A C atom (bonded to 4 C) of intact adsorbed tBuCOOH on surface of dried amorphous SiO$_2$, with exposed Si atoms under strain and 1.4 free OH per square nanometre (areal coverage of 0.69 per square nanometer) was studied in PBEsol ΔSCF on r²SCAN+rVV10 geometries (remark: not checked against measurements; one small patch, and a learned potential made the glass; the surface is metastable, as it has a lower form; at best metastable, as a reacted form is lower), where its core-level C 1s binding-energy shift (relative to C bonded to 4 C in gaseous tBuCOOH) equals 0.67 eV.